Calculated properties

Within DFT (r2SCAN), the (112̄0) face of hexagonal ScSe (scandium monoselenide) in P6₃/mmc (3.7-Å-thick slab) (remark: doubtful: it includes the strain energy of another functional's geometry) is found to have a surface energy of 0.6 J/m2.
Within r2SCAN+D3(BJ), ZrSn4S2Se8 in P3m1 is found to have a lattice constant a of 3.788 Å and a lattice constant c of 30.81 Å.
Within DFT (r2SCAN), W substituting for Ti in Ti2NbTa2C5 in R-3m (1 in 8) is found to have a lattice constant a of 3.125 Å, a lattice constant c of 38.21 Å, a mean distance from the doped site to its 6 nearest neighbours of 2.185 Å and a change in volume per atom of -0.066 %.
Within hybrid DFT (HSE06), phosphorus replacing selenium (P(Se)) in tetragonal NpOSe in P4/nmm (1 in every 8 substituted) (remark: doubtful) is found to have a density of states within about 0.4 eV of the Fermi level of 0.283 states/eV per atom and a spin polarisation near the Fermi level of 77.24 %.
The (010) surface of LiMgCl2Br in P21/m (7.5 Å film) was studied in hybrid DFT (HSE06), where its calculated smallest direct gap equals 6.263 eV.
Germanium replacing aluminum (Ge(Al)) in orthorhombic Pt₂PdAl in Fmmm (1 in every 8 substituted) was studied in hybrid DFT (HSE06), where its substitution energy equals 1.2 eV.
Within DFT-PBEsol, the (100) face of tetragonal Cs₂CaI₄ in I4/mmm (9.1-Å-thick slab) is found to have an ionization energy of 5.3 eV.
Within r2SCAN+SOC, the (010) surface of InAl2AsSb2 in Imm2 (12.9 Å film) (remark: doubtful: it includes the strain energy of another functional's geometry) is found to have a surface energy of 0.6 J/m2.